First-principles data

wurtzite magnesium telluride, substitutional sodium impurity at the magnesium site (NaMg), 1 in 18; PBEsol+D3(BJ) (remark: doubtful: the moment doesn't fit the electron count, so bands are partly filled on this k-mesh); net spin moment of the cell: 0.878 μB; largest spin moment on one atom: 0.078 μB
CoK₅SeO₂ (P4/mmm), substitutional arsenic impurity at the selenium site (AsSe), 1 in 4; r2SCAN meta-GGA; net spin moment of the cell: 9 μB; largest spin moment on one atom: 1.907 μB
rock salt cadmium(II) sulfide (Fm-3m), substitutional tungsten impurity at the cadmium site (WCd), 1 in 16; r2SCAN meta-GGA (remark: doubtful: the moment doesn't fit the electron count, so bands are partly filled on this k-mesh); net spin moment of the cell: 3.698 μB; largest spin moment on one atom: 2.008 μB
Tl₂AgScF₆ (I4/m), substitutional mercury impurity at the thallium site (HgTl), 1 in 6; r2SCAN meta-GGA; net spin moment of the cell: 1 μB; largest spin moment on one atom: 0.448 μB
LiNbTe2 (P63/mmc), neutral Te-on-Li antisite, 32-atom cell; HSE06 hybrid DFT (remark: doubtful); net spin moment of the cell: 1 μB; largest spin moment on one atom: 0.310 μB
FeF3 (I41/amd), Mn substituting for Fe, 1 in 8; GAM; net spin moment of the cell: 1 μB; largest spin moment on one atom: 4.168 μB
RbLuO2 (P63/mmc), neutral Lu vacancy, 32-atom cell; DFT (PBEsol); net spin moment of the cell: 2.943 μB; largest spin moment on one atom: 0.407 μB
wolframite-type indium vanadate (P2/c), substitutional manganese impurity at the indium site (Mn_In), 1 in 4; DFT-LDA; net spin moment of the cell: 4 μB; largest spin moment on one atom: 3.728 μB
UMgBa₂O₆ (Fm-3m), substitutional nitrogen impurity at the oxygen site (NO), 1 in 18; r2SCAN meta-GGA; net spin moment of the cell: 1 μB; largest spin moment on one atom: 0.378 μB
MnLiCs₂H₆ (P-3m1), substitutional oxygen impurity at the hydrogen site (OH), 16.7% O; r2SCAN meta-GGA; net spin moment of the cell: 3 μB; largest spin moment on one atom: 2.796 μB
V₂MgO₅ (Cmcm), substitutional cadmium impurity at the vanadium site (Cd_V), 25% Cd; rev-vdW-DF2+U+SOC (remark: doubtful: the moment doesn't fit the electron count, so bands are partly filled on this k-mesh); net spin moment of the cell: 1.45 μB; largest spin moment on one atom: 0.821 μB; largest orbital moment on one atom, in size: 0.011 μB
Cs3PoSe (P-6), Sb substituting for Po (site 2 of 2), 1 in 6; r2SCAN+D3(BJ); net spin moment of the cell: 1 μB; largest spin moment on one atom: 0.706 μB
Al₃Ga₅Se₇S (P3m1), substitutional phosphorus impurity at the selenium site (PSe) (site 3 of 7), 14.3% P; DD-r2SCANH (remark: doubtful); net spin moment of the cell: 0.125 μB; largest spin moment on one atom: 0.080 μB
layered LiRhO2 (R-3m), Cd substituting for Li, 1 in 13; mBEEF (remark: doubtful: the moment doesn't fit the electron count, so bands are partly filled on this k-mesh); net spin moment of the cell: 0.857 μB; largest spin moment on one atom: 0.080 μB
magnesium orthosilicate (Mg₂SiO₄) (Cmc2₁), substitutional cobalt impurity at the magnesium site (CoMg) (6-fold site), 12.5% Co; AM05+U; net spin moment of the cell: 3 μB; largest spin moment on one atom: 2.733 μB
InSc₅Y₂N₈ (P4/mmm), neutral scandium-site vacancy (VSc) (site 1 of 2), 32-atom cell; r2SCAN meta-GGA (remark: doubtful: the moment doesn't fit the electron count, so bands are partly filled on this k-mesh); net spin moment of the cell: 2.532 μB; largest spin moment on one atom: 0.348 μB
hexagonal perovskite Ta₄Ba₅O₁₅, substitutional scandium impurity at the tantalum site (ScTa) (3-fold site), 1 in 4; DFT (PBEsol); net spin moment of the cell: 2 μB; largest spin moment on one atom: 0.584 μB
Sc2H2ClBr3 (P3m1), neutral H vacancy (site 2 of 2), 32-atom cell; DFT-LDA (remark: doubtful: the moment doesn't fit the electron count, so bands are partly filled on this k-mesh); net spin moment of the cell: 0.785 μB; largest spin moment on one atom: 0.207 μB
delafossite CuAlO2 (R-3m), Sc substituting for Cu, 1 in 16; r2SCAN+rVV10; net spin moment of the cell: 0.000 μB; largest spin moment on one atom: 0.000 μB
Zr₂Hf₂S₅Se₃ (P3m1), neutral sulfur-site vacancy (VS) (site 2 of 5), 36-atom cell; rVV10 (remark: doubtful); net spin moment of the cell: 0.113 μB; largest spin moment on one atom: 0.013 μB
stannite-type copper zinc silicon sulfide, substitutional gallium impurity at the zinc site (GaZn), 1 in 4; HSE06 hybrid DFT (remark: doubtful); net spin moment of the cell: 0.500 μB; largest spin moment on one atom: 0.157 μB
Sn₃Al₂Ba₃ (P2₁/m), neutral barium-site vacancy (VBa) (12-fold site), 32-atom cell; r2SCAN+D3(BJ); net spin moment of the cell: 0.000 μB; largest spin moment on one atom: 0.013 μB
ScLi₃B₂O₆ (P2₁/c), substitutional arsenic impurity at the oxygen site (AsO) (site 3 of 3), 1 in 24; r2SCAN+D3(BJ); net spin moment of the cell: 1 μB; largest spin moment on one atom: 0.247 μB
CuAgF₆ (R-3), substitutional gold impurity at the copper site (AuCu), 1 in 4; r2SCAN+rVV10; net spin moment of the cell: 2 μB; largest spin moment on one atom: 1.048 μB
SnSc₂MgN₄ (Pmm2), substitutional cadmium impurity at the scandium site (CdSc) (site 1 of 2), 1 in 8; GAM (remark: doubtful: the moment doesn't fit the electron count, so bands are partly filled on this k-mesh); net spin moment of the cell: 0.630 μB; largest spin moment on one atom: 0.103 μB
NbTaLi₂O₆ (Pmm2), neutral oxygen-site vacancy (VO) (next to 2 Li, 1 Nb and 1 Ta), 40-atom cell; r2SCAN meta-GGA (remark: doubtful: the moment doesn't fit the electron count, so bands are partly filled on this k-mesh); net spin moment of the cell: 1.778 μB; largest spin moment on one atom: 0.306 μB
La3MnGaSe7 (P63), neutral Se vacancy (site 2 of 3), 24-atom cell; DFT (PBEsol) (remark: not the ground state); net spin moment of the cell: 10 μB; largest spin moment on one atom: 4.260 μB
Gd₃CI₃ (P2₁/m), substitutional yttrium impurity at the gadolinium site (YGd) (3-fold site), 1 in 12; HSE06 hybrid DFT; net spin moment of the cell: 79.71 μB; largest spin moment on one atom: 7.121 μB
Bi₂LuO₄At (P4/mmm), substitutional magnesium impurity at the bismuth site (MgBi), 1 in 8; r2SCAN+rVV10 (remark: doubtful); net spin moment of the cell: 0.325 μB; largest spin moment on one atom: 0.083 μB
ilmenite zinc metastannate, substitutional yttrium impurity at the tin site (YSn), 1 in 8; MS0; net spin moment of the cell: 1 μB; largest spin moment on one atom: 0.096 μB
TaY₃O₇ (Cmcm), substitutional strontium impurity at the yttrium site (SrY) (8-fold site), 1 in 12; r2SCAN+D3(BJ)-ATM (remark: doubtful: the cell's symmetry or starting geometry may have kept it from a lower structure); net spin moment of the cell: 0.339 μB; largest spin moment on one atom: 0.158 μB
LaVO4 (P21/c), Ce substituting for La, 1 in 4; PBEsol+SOC; net spin moment of the cell: 0.926 μB; largest spin moment on one atom: 0.817 μB; largest orbital moment on one atom, in size: 0.634 μB